Computed values

- amorphous Zn<sub>0.5</sub>Al<sub>0.28</sub>Sn<sub>0.15</sub>Ga<sub>0.07</sub>O<sub>1.325</sub>: r2SCAN (remark: a learned potential made the glass) ε<sub>s</sub> 11.6
- amorphous Ge<sub>0.5</sub>Se<sub>0.25</sub>S<sub>0.25</sub>: r2SCAN with HSE06's shift (remark: a learned potential made the glass) n(1550 nm) 3.299
- amorphous Ti52Ba25Zr15Hf8 oxide: r2SCAN with HSE06's shift (remark: a learned potential made the glass) computed optical gap E<sub>opt</sub> from Tauc extrapolation 4.34 eV, n(633 nm) 2.117
- amorphous Ge37Sb5Se30Te28: r2SCAN+rVV10 (remark: a learned potential made the glass) density 5.078 g/cm3, modulus of elasticity 23.5 GPa, average CN 2.79, average bond distance 2.568 Å, ΔE<sub>f</sub> -0.0663 eV atom⁻¹
- amorphous Co<sub>46</sub>Fe<sub>29</sub>Mo<sub>9</sub>Zr<sub>16</sub>: r2SCAN (remark: a learned potential made the glass) density 8.219 g/cm3, average CN 12.5, average bond distance 2.674 Å, ΔE<sub>f</sub> 0.0543 eV atom⁻¹
- amorphous In63Ga27Zn10 oxide: r2SCAN+rVV10 (remark: a learned potential made the glass) density 6.421 g/cm3, modulus of elasticity 109 GPa, average cation CN 5.19, average bond distance 2.084 Å, ΔE<sub>f</sub> -1.83 eV atom⁻¹
- amorphous Ge<sub>28</sub>Se<sub>72</sub>: r2SCAN+rVV10 (remark: a learned potential made the glass) density 4.188 g/cm3, modulus of elasticity 14.6 GPa, average CN 2.56, average bond distance 2.378 Å, ΔE<sub>f</sub> -0.169 eV atom⁻¹
- amorphous Ga<sub>30</sub>Ge<sub>8</sub>Se<sub>8</sub>Te<sub>54</sub>: r2SCAN+rVV10 (remark: a learned potential made the glass) density 5.308 g/cm3, modulus of elasticity 28.0 GPa, average CN 3.07, average bond distance 2.647 Å, ΔE<sub>f</sub> -0.242 eV atom⁻¹
- amorphous As<sub>14</sub>Ga<sub>18</sub>Ge<sub>25</sub>Se<sub>43</sub>: r2SCAN with HSE06's shift (remark: a learned potential made the glass; this method failed a lab check: Tauc gap, between like materials) computed optical gap E<sub>opt</sub> from Tauc extrapolation 1.02 eV
- amorphous Al<sub>0.89</sub>Ba<sub>0.11</sub>O<sub>x</sub>N<sub>y</sub> (N/(N+O) = 0.43): r2SCAN (remark: a learned potential made the glass) ε<sub>s</sub> 10.2
- amorphous Ge5S60Se35: r2SCAN with HSE06's shift (remark: a learned potential made the glass) n(1550 nm) 2.228
- amorphous Ta<sub>0.76</sub>Al<sub>0.24</sub>O<sub>2.26</sub>: r2SCAN+rVV10 (remark: a learned potential made the glass) density 6.672 g/cm3, modulus of elasticity 90.7 GPa, average cation CN 5.29, average bond distance 1.924 Å, ΔE<sub>f</sub> -3.05 eV atom⁻¹
- amorphous Si<sub>0.58</sub>B<sub>0.15</sub>C<sub>0.14</sub>N<sub>0.13</sub> (ρ = 2.131 g/cm³): r2SCAN+rVV10 (remark: a learned potential made the glass) modulus of elasticity 119 GPa, average bond distance 2.038 Å, ΔE<sub>f</sub> 0.0908 eV atom⁻¹, pressure (p) -4.6 GPa
- amorphous Ge<sub>29</sub>Si<sub>37</sub>Te<sub>34</sub>: r2SCAN with HSE06's shift (remark: a learned potential made the glass) n(1550 nm) 4.175
- amorphous Fe66Si19B15: r2SCAN (remark: a learned potential made the glass) density 6.754 g/cm3, average CN 12.0, average bond distance 2.479 Å, ΔE<sub>f</sub> -0.0681 eV atom⁻¹
- amorphous Zn<sub>0.57</sub>In<sub>0.43</sub>O<sub>1.215</sub>: r2SCAN+rVV10 (remark: a learned potential made the glass) density 6.249 g/cm3, modulus of elasticity 102 GPa, average cation CN 4.72, average bond distance 2.070 Å, ΔE<sub>f</sub> -1.64 eV atom⁻¹
- amorphous Hf<sub>0.5</sub>Y<sub>0.5</sub>O<sub>x</sub>N<sub>y</sub> (N/(N+O) = 0.35): r2SCAN (remark: a learned potential made the glass) ε<sub>s</sub> 22.0
- amorphous In<sub>0.67</sub>Ga<sub>0.33</sub>O<sub>1.5</sub>: r2SCAN (remark: a learned potential made the glass) ε<sub>s</sub> 14.9
- amorphous Al72La28 oxide: r2SCAN+rVV10 (remark: a learned potential made the glass) density 4.288 g/cm3, modulus of elasticity 119 GPa, average cation CN 5.23, average bond distance 2.080 Å, ΔE<sub>f</sub> -3.40 eV atom⁻¹
- amorphous Si42Se58: r2SCAN with HSE06's shift (remark: a learned potential made the glass; this method failed a lab check: Tauc gap, between like materials) computed optical gap E<sub>opt</sub> from Tauc extrapolation 2.44 eV
- amorphous Al<sub>0.62</sub>B<sub>0.2</sub>Si<sub>0.18</sub>O<sub>x</sub>N<sub>y</sub> (N/(N+O) = 0.5): r2SCAN (remark: a learned potential made the glass) ε<sub>s</sub> 8.14
- amorphous Hf<sub>0.63</sub>Si<sub>0.3</sub>Ti<sub>0.07</sub>O<sub>2</sub>: r2SCAN+rVV10 (remark: a learned potential made the glass) density 6.681 g/cm3, modulus of elasticity 108 GPa, average cation CN 5.48, average bond distance 1.987 Å, ΔE<sub>f</sub> -3.43 eV atom⁻¹
- amorphous Al<sub>0.46</sub>Hf<sub>0.32</sub>Si<sub>0.22</sub>O<sub>1.77</sub>: r2SCAN+rVV10 (remark: a learned potential made the glass) density 5.197 g/cm3, modulus of elasticity 118 GPa, average cation CN 4.97, average bond distance 1.897 Å, ΔE<sub>f</sub> -3.30 eV atom⁻¹
- amorphous Hf<sub>0.6</sub>Ba<sub>0.35</sub>Al<sub>0.05</sub>O<sub>x</sub>N<sub>y</sub> (N/(N+O) = 0.15): r2SCAN+rVV10 (remark: a learned potential made the glass) density 7.308 g/cm3, modulus of elasticity 82.5 GPa, average cation CN 5.99, average bond distance 2.357 Å, ΔE<sub>f</sub> -3.21 eV atom⁻¹
- amorphous Hf<sub>0.58</sub>Y<sub>0.3</sub>Al<sub>0.12</sub>O<sub>1.79</sub>: r2SCAN (remark: a learned potential made the glass) ε<sub>s</sub> 16.5
- amorphous In33Al29Sn22Zn16 oxide: r2SCAN+rVV10 (remark: a learned potential made the glass) density 5.651 g/cm3, modulus of elasticity 118 GPa, average cation CN 5.12, average bond distance 2.020 Å, ΔE<sub>f</sub> -2.14 eV atom⁻¹
- amorphous Ge<sub>12</sub>S<sub>59</sub>Se<sub>29</sub>: r2SCAN (remark: a learned potential made the glass) ε<sub>s</sub> 5.71
- amorphous Ge<sub>18</sub>Sb<sub>19</sub>Te<sub>63</sub>: r2SCAN with HSE06's shift (remark: a learned potential made the glass) n(1550 nm) 4.773
- amorphous Hf<sub>0.49</sub>Zr<sub>0.22</sub>Al<sub>0.16</sub>Y<sub>0.13</sub>O<sub>1.855</sub>: r2SCAN+rVV10 (remark: a learned potential made the glass) density 7.148 g/cm3, modulus of elasticity 144 GPa, average cation CN 6.12, average bond distance 2.100 Å, ΔE<sub>f</sub> -3.66 eV atom⁻¹
- amorphous Ge22Te55Se23: r2SCAN+rVV10 (remark: a learned potential made the glass) density 5.116 g/cm3, modulus of elasticity 17.8 GPa, average CN 2.50, average bond distance 2.597 Å, ΔE<sub>f</sub> -0.0112 eV atom⁻¹
- amorphous As<sub>27</sub>Ge<sub>22</sub>Se<sub>42</sub>Te<sub>9</sub>: r2SCAN with HSE06's shift (remark: a learned potential made the glass) n(1550 nm) 3.101
- amorphous Ge<sub>40</sub>In<sub>17</sub>Te<sub>43</sub>: r2SCAN with HSE06's shift (remark: a learned potential made the glass) n(1550 nm) 4.828